Simulation summary

* Sb2Te3 [R-3m, #166], neutral copper interstitial, Sb-rich limit, 35-atom supercell: SevenNet-0+D3(BJ) (machine-learned potential) formation enthalpy 0.8 eV
* InGaZnO4 [R3m], neutral Zn-on-In antisite, 28-atom cell: DFT (LDA) (remark: doubtful: a missing or small moment may come from starting with too little spin, or none) total spin moment ms of the cell 0.000 μ_B, maximum local spin moment 0.000 μ_B
* Si4C [I-4m2], (100) surface, 3.5 Å film: DFT (LDA) calculated E_gap 0.2 eV; vs lab value: Si0.8C0.2 (alloy, amorphous): band gap 2.0 eV (film, plasma-deposited from SiH4 and C2H4)
* (010) orthorhombic RuTe2 surface, 6.4-Å-thick slab: DFT-PBE (remark: doubtful: the gap is so narrow that the bands may be crossed or inverted) calculated direct gap Eg,dir 0.234 eV